amorphous InGaZnO4, O atom (bonded to 2 In and 1 Zn; 3.89 Å from the defect) at interstitial H (charge +1; as a hydroxyl; nearest metals Zn at 2.2 Å, Zn at 2.4 Å, In at 2.5 Å, Ga at 2.7 Å and Ga at 2.8 Å) / r²SCAN (remark: not checked against measurements; a learned potential made the glass; without the cell's charged background, about 0.2 eV higher per unit of positive charge; with the core hole its sign may differ) / O 1s BE shift (initial state only) vs. mean O BE of the defect-free film -0.47 eV / O 1s BE shift (initial state only, same atom, defective minus pristine) -0.04 eV